DFT results

Formula  Case  Functional  Remark  d<sub>NN</sub>(Re–Se) at q = +4 [Å]  Re off-site displacement, q = +4 [Å]  d<sub>NN</sub>(Re–Se) at q = +3 [Å]  Re off-site displacement, q = +3 [Å]  d<sub>NN</sub>(Re–Se) at q = +1 [Å]  Re off-site displacement, q = +1 [Å]
antimonselite (diantimony triselenide)  Re dopant on a Sb site (Re<sub>Sb</sub>), on the 4c site with 5 Se neighbours at a mean 2.84 Å  DD-RSH-CAM  this charge state isn't settled  2.24  0.75  2.24  0.81  2.37  0.41